1. a-InGaZnO4 (cooling rate 3 K/ps), O atom (bonded to 2 In and 2 Zn; 3.48 Å from the defect) at interstitial H (charge -1; as H on metal; nearest metals Zn at 1.8 Å, In at 1.9 Å, Zn at 2.5 Å, In at 3.4 Å and Zn at 3.5 Å): DFT-r2SCAN (remark: such values missed their lab check; a learned potential made the glass; usually not the lowest form at this charge; includes a lasting rearrangement of the glass) ¹⁷O C_Q 1.75 MHz, asymmetry parameter η of the electric field gradient tensor 0.64